crystal & method & log10(J$_{dark}$) [A/cm²] \\
\hline
Te impurity in 1.9-µm-thick silicon with a doping concentration of 2 × 10¹⁴ cm⁻³ & VASP (PBE, full mesh) & -16.7 \\